We ran r2SCAN+rVV10 on Ag2SnF7 (space group C2/c) and found that its cell volume per atom is 13.1 Å³/atom.